Simulation summary

Task: estimate the r²SCAN result for RuNaO2F2 (I-42m).
Answer: largest atomic moment 1.15 μB, magnetisation 0.00 T and lead of parallel spins over the best other order -199.7 meV per magnetic atom